[DFT-LDA] Hf6C3N2O(100) surface (C2/m), 6.8 Å thin film: work function Φ = 3.0 eV
[HSE12] In8Sn3(100) surface (C2/m), 10.2 Å thin film: work function Φ = 3.9 eV
[AM05] ScAuAg, (110) film, t ≈ 7 Å, outermost Ag atoms replaced with Cd: work function Φ = 3.8 eV
[DFT (PBEsol)] ZrTeS4, Sb_Te in a sheet, 1 of 6 replaced: work function Φ = 5.9 eV